| formula | space group | system | theory | remark | result |
|---|---|---|---|---|---|
| BePbSTe | R3m, no. 160 | +2.4% uniaxial strain parallel to [11-20] | rev-vdW-DF2 | doubtful | N(E) within ~0.2 eV of E_F 0.270 states/eV per atom |
| Lu2YSc3O9 | P3m1, no. 156 | - | MACE-MPA-0 (machine-learned potential) | - | elastic modulus C11 259.4 GPa; elastic modulus C12 147.3 GPa; elastic modulus C13 108.1 GPa; elastic modulus C33 193.4 GPa; elastic modulus C44 87.78 GPa |
| Hg2STe | P3m1, no. 156 | +2% biaxial (0001) strain at constant perpendicular cell length | r2SCAN meta-GGA | - | average nearest-neighbour interatomic distance 2.691 Å; shortest Te–neighbor distance in the first coordination shell 2.827 Å; longest Te–neighbour distance in the first coordination sphere 2.869 Å |
| In3AlP4 | I2_12_12_1, no. 24 | - | RPBE | - | volume 26 A^3/atom |